DFT results

formula, symmetry, functional, result
CsLiTeBr2Cl4, C2, DFT (PBEsol), average nearest-neighbor distance around Cl (CN = 2) 2.533 angstrom; average nearest-neighbor distance around Br (CN = 2) 2.746 angstrom
Os2O2Br3Cl, C2, r2SCAN+D3(BJ), average nearest-neighbor distance around Cl (CN = 2) 2.416 angstrom; average nearest-neighbor distance around Br (CN = 2) 2.529 angstrom
Cd4AtCl7, P1, DFT (PBEsol), average nearest-neighbor distance around Cl (CN = 2) 2.477 angstrom
PtBrCl2, C2/c, r2SCAN meta-GGA, average nearest-neighbor distance around Cl (CN = 2) 2.485 angstrom